We ran SCAN on a 2D sheet of In<sub>2</sub>SeS (remark: without LO-TO splitting) and found that its top optical phonon is 279 cm-1.

We ran GFN1-xTB (tight binding) on lonsdaleite (C) [P63/mmc] (at 8 GPa) and found that its mean electron mass is 0.50 m_e. Experiment gives C (diamond, Fd-3m) at ambient pressure an electron mass of 0.386 m_e (single crystal, conductivity, time-resolved cyclotron resonance).

We ran DFT-PBEsol on NiGeC [F-43m, no. 216] (on the lattice of NiSiC) and found that its density of states within about 0.2 eV of the Fermi level is 0.324 states/eV per atom, its mean Fermi velocity is 5.428 10⁵ m/s and its largest spin moment on one atom is 0.000 μB.

When Ti<sub>2</sub>ZrPb<sub>3</sub>O<sub>9</sub> [Cmm2, no. 35] is calculated with PET-OMAD-S (machine-learned potential) (remark: doubtful: it relaxed to a cell whose proportions differ from the given one's by over 8%), the volume is 13.2 Å³/atom.

We ran PBE+D3(BJ) on V<sub>2</sub>SSe<sub>3</sub> [P3m1, no. 156] (-2% biaxial strain in the (0001) plane) and found that its lattice constant a is 3.190 Å, its lattice constant c is 12.27 Å, its density is 5.694 g/cm³, its mean distance to the nearest neighbour is 2.420 Å, its shortest distance from V to its first shell of neighbours is 2.330 Å and its longest distance from V to its first shell of neighbours is 2.483 Å.

When TiMg<sub>2</sub>SiO<sub>6</sub> [R3, no. 146] is calculated with DFT-PBEsol, the hole mass (harmonic mean over directions) is 1.704 m_e, the shear modulus (Hill average) is 100.9 GPa, the Young's modulus (Hill average) is 255.9 GPa, the elastic constant C11 is 370.2 GPa and the elastic constant C12 is 152.0 GPa.

We ran DFT-PBEsol on ErSbO<sub>4</sub> [I-4m2, no. 119] and found that its density of states within about 0.2 eV of the Fermi level is 0.966 states/eV per atom, its spin polarisation near the Fermi level is -100 % and its largest spin moment on one atom is 2.868 μB.

We ran DFT-PBE on ZnBa<sub>2</sub>TeO<sub>6</sub> [Fm-3m, no. 225] (+2% biaxial strain in the (001) plane, other dimensions held) and found that its energy relative to the unstrained cell is 7.601 meV/atom and its mean in-plane stress, positive in tension is 3.889 GPa.

When B1 LaTe is calculated with DFT-PBE, the mean distance to the nearest neighbour is 3.242 Å, the lattice constant a is 6.484 Å and the mean distance from the La site to its 6 nearest neighbours is 3.242 Å. In experiments on it, a = 6.429 Å (NaCl type).

When α-Si<sub>3</sub>N<sub>4</sub> [P31c, no. 159] (-2% biaxial strain in the (0001) plane) is calculated with DFT-PBEsol, the mean electron mass is 0.69 m_e. When Si3N4 (amorphous) is measured, the electron mass is 0.5 m_e (film, approximate value).

When rutile TiO<sub>2</sub> (at 12 GPa) is calculated with DFT (LDA), the hole mass (harmonic mean over directions) is 2.184 m_e. Experiment gives TiO2 (anatase, I41/amd) at ambient pressure a hole mass of 0.8 m_e (298 K).

When a sheet of BiSbSeTe2 is calculated with DFT-PBE (remark: without LO-TO splitting), the top optical phonon is 165 cm-1.